Computed values

| Formula | Symmetry | Theory | Remark | Largest atom-resolved magnetic moment [μ_B] | Magnetization [T] | Magnitude of the spin polarisation P at the Fermi energy [%] | min(E_non-FM) − E_FM [meV per magnetic atom] |
|---|---|---|---|---|---|---|---|
| AlFe₃Ho₂ | R3̄m | r2SCAN | 4f moments left out | 2.52 | 0.00 | 0.00 | -91 |
| AlFe₂Mo | Fm3̄m | r2SCAN | - | 2.23 | 0.00 | 0.00 | -266 |
| Au₂CuO₄Ru | P2/m | r2SCAN+U | - | 1.07 | 0.11 | 76 | -44 |
| CoGe₃Mn₂ | Cmmm | r2SCAN | - | 2.50 | 0.00 | 0.00 | -28 |